Simulation summary

Compound; Symmetry; System; Method; Result
In3Al2AsSb4; R3m; -1% biaxial strain in the (0001) plane; SevenNet-l3i5 (machine-learned potential); "elastic strain energy 1.531 meV atom⁻¹; mean in-plane stress (negative in compression) -0.759 GPa"
GdVO4; P4/nbm; -3% uniaxial strain along [110]; MACE-MPA-0+D3(BJ) (machine-learned potential); "elastic strain energy 4.811 meV atom⁻¹; tension-positive uniaxial stress -4.188 GPa"